First-principles data

O₉Te₄ (R3̄), missing Te atom, 18f position, fractional coordinates 0.02, 0.28, 0.58, with the compound's decomposition products as reservoirs
functional: r2SCAN+rVV10 with HSE06 band edges
remark: further charges may be stable
formation energy with Fermi level in mid gap: 5.19 eV